Simulation summary

Task: estimate the r2SCAN result for YSc2Fe9 [R-3m].
Answer: electron occupation of the 4d subshell per yttrium atom 2.4, barycentre of the filled part of the Y 4d band referenced to the Fermi energy -2.22 eV, electron occupation of the 3d subshell per scandium atom 2.0, barycentre of the filled part of the Sc 3d band referenced to the Fermi energy -1.42 eV, electron occupation of the 3d subshell per iron atom 6.8 and barycentre of the filled part of the Fe 3d band referenced to the Fermi energy -2.18 eV

Task: estimate the r2SCAN+rVV10 result for Cl4 Tc1 Tl1 [P-1, no. 2].
Answer: electron occupation of the 6s subshell per thallium atom 1.9, occupied Tl 6s band centre relative to the VBM -3.35 eV, electron occupation of the 6p subshell per thallium atom 0.8, electron occupation of the 4d subshell per technetium atom 5.4, occupied Tc 4d band centre relative to the VBM -3.23 eV and electron occupation of the 3p subshell per chlorine atom 5.3

Q: What does r2SCAN give for Ag1 Cs1 F6 Pd1 [P312, no. 149]?
A: The electron occupation of the 5p subshell per cesium atom is 6.0, the occupied Cs 5p band centre relative to the VBM is -6.04 eV, the electron occupation of the 4d subshell per silver atom is 9.9, the occupied Ag 4d band centre relative to the VBM is -0.59 eV, the electron occupation of the 4d subshell per palladium atom is 7.6 and the occupied Pd 4d band centre relative to the VBM is -4.19 eV.

Q: What does r2SCAN give for C3 Hf4 Nb2 S3 [C2/c, no. 15]?
A: The electron occupation of the 5d subshell per hafnium atom is 3.0, the electron occupation of the 4d subshell per niobium atom is 4.1, the barycentre of the filled part of the Nb 4d band referenced to the Fermi energy is -3.72 eV, the electron occupation of the 2p subshell per carbon atom is 3.3, the barycentre of the filled part of the C 2p band referenced to the Fermi energy is -4.34 eV and the electron occupation of the 3p subshell per sulfur atom is 4.6.

Task: estimate the r2SCAN result for Pd9 Pt1 Sc2 [P4/mmm, no. 123].
Answer: electron occupation of the 3d subshell per scandium atom 1.7, barycentre of the filled part of the Sc 3d band referenced to the Fermi energy -2.69 eV, electron occupation of the 4d subshell per palladium atom 9.3, barycentre of the filled part of the Pd 4d band referenced to the Fermi energy -2.71 eV, electron occupation of the 5d subshell per platinum atom 9.0 and barycentre of the filled part of the Pt 5d band referenced to the Fermi energy -2.65 eV

Q: What does r2SCAN give for Y2AuC [P63/mmc]?
A: The electron occupation of the 4d subshell per yttrium atom is 2.0, the electron occupation of the 5d subshell per gold atom is 9.6, the barycentre of the filled part of the Au 5d band referenced to the Fermi energy is -5.12 eV, the electron occupation of the 2p subshell per carbon atom is 3.4 and the barycentre of the filled part of the C 2p band referenced to the Fermi energy is -1.89 eV.

Task: estimate the r2SCAN+rVV10 result for Ag1 Au1 Se4 Sn1 [Imma, no. 74].
Answer: electron occupation of the 5p subshell per tin atom 2.0, electron occupation of the 4p subshell per selenium atom 4.5 and barycentre of the filled part of the Se 4p band referenced to the Fermi energy -3.41 eV

Q: What does r2SCAN give for Cl18 K2 Nb6 Sr1 [R-3, no. 148]?
A: The electron occupation of the 3p subshell per potassium atom is 6.0, the occupied K 3p band centre relative to the VBM is -14.17 eV, the electron occupation of the 4d subshell per niobium atom is 3.8, the occupied Nb 4d band centre relative to the VBM is -3.10 eV, the electron occupation of the 3p subshell per chlorine atom is 5.4 and the occupied Cl 3p band centre relative to the VBM is -4.24 eV.

Task: estimate the r2SCAN result for Ge3 Ta2 Ti3 [P63/mcm, no. 193].
Answer: electron occupation of the 4p subshell per germanium atom 3.1 and barycentre of the filled part of the Ge 4p band referenced to the Fermi energy -3.61 eV

Q: What does r2SCAN give for Ga2 La2 Ni3 Pd1 [P3m1, no. 156]?
A: The electron occupation of the 5d subshell per lanthanum atom is 2.1, the barycentre of the filled part of the La 5d band referenced to the Fermi energy is -2.47 eV, the electron occupation of the 4f subshell per lanthanum atom is 0.2, the barycentre of the filled part of the La 4f band referenced to the Fermi energy is -1.88 eV, the electron occupation of the 3d subshell per nickel atom is 8.9 and the barycentre of the filled part of the Ni 3d band referenced to the Fermi energy is -1.88 eV.

Task: estimate the r2SCAN result for Fe1 Ir3 Ru4 [Pmn21, no. 31].
Answer: electron occupation of the 3d subshell per iron atom 6.5, barycentre of the filled part of the Fe 3d band referenced to the Fermi energy -3.48 eV, electron occupation of the 4d subshell per ruthenium atom 7.2, barycentre of the filled part of the Ru 4d band referenced to the Fermi energy -3.34 eV, electron occupation of the 5d subshell per iridium atom 7.8 and barycentre of the filled part of the Ir 5d band referenced to the Fermi energy -3.97 eV

Task: estimate the r2SCAN result for Mg5Pt2 [Ibam].
Answer: electron occupation of the 5d subshell per platinum atom 9.5 and barycentre of the filled part of the Pt 5d band referenced to the Fermi energy -3.41 eV

Q: What does r2SCAN+rVV10 give for C10H17IO5 [P21, no. 4]?
A: The electron occupation of the 5p subshell per iodine atom is 5.0 and the occupied I 5p band centre relative to the VBM is -0.87 eV.

Q: What does r2SCAN give for PbCm2Si2S8 [Cc, no. 9]?
A: The electron occupation of the 6s subshell per lead atom is 2.0, the occupied Pb 6s band centre relative to the VBM is -6.73 eV, the electron occupation of the 6p subshell per lead atom is 1.4, the per-atom curium 6d orbital population (occupied states) is 1.7, the per-atom curium 5f orbital population (occupied states) is 7.1 and the centroid of the occupied Cm 5f PDOS (VBM set to zero) is -2.58 eV.

Q: What does r2SCAN give for Al3 Ga4 In1 La2 [P-4m2, no. 115]?
A: The electron occupation of the 3p subshell per aluminum atom is 2.0 and the barycentre of the filled part of the Al 3p band referenced to the Fermi energy is -3.98 eV.

Q: What does r2SCAN give for Pd8Ga2Sb [C2/m]?
A: The electron occupation of the 4d subshell per palladium atom is 9.3, the barycentre of the filled part of the Pd 4d band referenced to the Fermi energy is -2.89 eV, the electron occupation of the 4s subshell per gallium atom is 1.2, the barycentre of the filled part of the Ga 4s band referenced to the Fermi energy is -7.15 eV, the electron occupation of the 4p subshell per gallium atom is 2.0 and the barycentre of the filled part of the Ga 4p band referenced to the Fermi energy is -3.83 eV.